DFT results

Q: What does HSE06 give for barytocalcite CaBaC2O6?
A: The E_f is -2.37 eV atom⁻¹.

Q: What does LAK give for NbBiO4 [I41/amd, No. 141] (remark: doubtful: it includes the strain energy of another functional's geometry)?
A: The E_f is -2.32 eV atom⁻¹.

Q: What does HSE06 give for AgSn2 [P63/mmc]?
A: The E_f is 0.15 eV atom⁻¹.

Task: estimate the TPSS result for LiNbO3-type MgTiO3 [R3c].
Answer: E_f -3.01 eV atom⁻¹
When MgTiO3 (geikielite, rhombohedral, R-3) is measured, the formation enthalpy is -1573 kJ/mol (298 K).

Q: What does r2SCAN+D3(BJ)+SOC give for Ag3Au2 [C2/m, No. 12] (remark: doubtful: it includes the strain energy of another functional's geometry)?
A: The E_f is -0.06 eV atom⁻¹.

Q: What does PBEsol give for BiAlO3 [C2/m, No. 12]?
A: The E_f is -2.11 eV atom⁻¹.

Task: estimate the BLYP result for AgCo2Hf [P4/mmm, No. 123].
Answer: E_f -0.03 eV atom⁻¹

Task: estimate the r2SCAN result for Li2RbSb [Fm-3m, No. 225].
Answer: E_f -0.55 eV atom⁻¹

Task: estimate the r2SCAN result for W2Mg3N6 [I4/mmm, No. 139].
Answer: E_f -0.57 eV atom⁻¹

Task: estimate the MS2 result for Mg4Na2Cs2AsP3 [I4mm, No. 107] (remark: doubtful: it includes the strain energy of another functional's geometry).
Answer: E_f -0.68 eV atom⁻¹

Task: estimate the MACE-MPA-0 (machine-learned potential) result for BaNbRhAs2 [I-4m2].
Answer: E_f -0.79 eV atom⁻¹

Q: What does r2SCAN give for NaCsPH [P3m1, No. 156]?
A: The E_f is -0.44 eV atom⁻¹.

Task: estimate the rVV10 result for ScGe2GaSe5 [P3m1, No. 156].
Answer: E_f -0.67 eV atom⁻¹

Task: estimate the r2SCAN+SOC result for Sc3S4 [C2/m, No. 12] (remark: doubtful: it includes the strain energy of another functional's geometry).
Answer: E_f -2.26 eV atom⁻¹

Q: What does TPSS give for Al4N3As [Pmm2] (remark: doubtful: it includes the strain energy of another functional's geometry)?
A: The E_f is -0.98 eV atom⁻¹.

Task: estimate the r2SCAN result for TaCu3Al2 [P4/mmm].
Answer: E_f -0.17 eV atom⁻¹

Task: estimate the PET-MAD-S 1.6 (machine-learned potential) result for CaSiF6 [Fm-3m, No. 225].
Answer: E_f -3.77 eV atom⁻¹
In the lab, CaSiF6 (tetragonal) shows a formation enthalpy of -2824 kJ/mol, or -3.659 eV/atom (298.15 K).

Task: estimate the MACE-MPA-0 (machine-learned potential) result for Sn2Pb2MgS5 [Imm2, No. 44].
Answer: E_f -0.61 eV atom⁻¹

Task: estimate the PBEsol+D3(BJ) result for SrGaPO [P3m1].
Answer: E_f -1.64 eV atom⁻¹

Q: What does r2SCAN give for Cu2BaBP [I4mm, No. 107]?
A: The E_f is -0.18 eV atom⁻¹.

Task: estimate the rev-vdW-DF2 result for BiSc6SbPS3 [C2, No. 5] (remark: doubtful: it includes the strain energy of another functional's geometry).
Answer: E_f -1.52 eV atom⁻¹

Task: estimate the vdW-DF-C09 result for AuKF6 [R-3, No. 148].
Answer: E_f -1.62 eV atom⁻¹

Q: What does HSE06 give for Rb3YI6 [R-3]?
A: The E_f is -1.73 eV atom⁻¹.

Task: estimate the LDA result for Cu2TeI3Br3 [P1, No. 1] (remark: doubtful: this method may have relaxed the cell to another structure than the given one).
Answer: E_f -0.51 eV atom⁻¹

Task: estimate the PBEsol result for TaTiAu8 [Cmmm].
Answer: E_f -0.15 eV atom⁻¹

Task: estimate the PBEsol result for Sc2LaO4I [P4/mmm, No. 123].
Answer: E_f -3.11 eV atom⁻¹

Task: estimate the PET-MAD-S 1.6 (machine-learned potential) result for IrKS2 [P-3m1, No. 164].
Answer: E_f -0.87 eV atom⁻¹

Task: estimate the r2SCAN result for Zr3C2S [P63/mmc, No. 194].
Answer: E_f -1.43 eV atom⁻¹

Q: What does r2SCAN give for Ga5P3AsSb [R3m]?
A: The E_f is -0.40 eV atom⁻¹.

Q: What does PBEsol give for TiTlAuAg2S4 [P-42m, No. 111]?
A: The E_f is -0.52 eV atom⁻¹.

Q: What does PET-OMat-S (machine-learned potential) give for VNb5N3 [Cm, No. 8]?
A: The E_f is -0.88 eV atom⁻¹.

Q: What does mBEEF give for AlPt2In [Cmcm] (remark: doubtful: it includes the strain energy of another functional's geometry)?
A: The E_f is -0.80 eV atom⁻¹.